DFT results

N_O near the a-Al2O3/a-InGa3Zn2O8 interface, a-Al2O3 side, 0.7 Å from interface 1, site with 3 Al nearest neighbors
functional: TASK
remark: one site in one model; a metastable level in HSE06; includes a wider rearrangement of the stack; not converged with the cell's size; an unsure charge correction; its depth differs with its charge; the same calculation in HSE06 missed its lab check
defect level (+4/+3) above E_V of a-InGa3Zn2O8: 1.24 eV

N_O near the a-HfO2/a-InGa3Zn2O8 interface, a-HfO2 side, 5.5 Å from interface 1, site with 4 Hf nearest neighbors
functional: HISS
remark: one site in one model; a metastable level in HSE06; includes a wider rearrangement of the stack; the same calculation in HSE06 missed its lab check
defect level (+3/+2) above E_V of a-InGa3Zn2O8: 2.70 eV
defect level (+2/+1) above E_V of a-InGa3Zn2O8: 3.61 eV
defect level (+1/0) above E_V of a-InGa3Zn2O8: 2.91 eV